- ZrO2 (P42/nmc): GW (G0W0@PBE) calculated band gap 5.51 eV [measured: band gap = 5.8 eV (tetragonal)]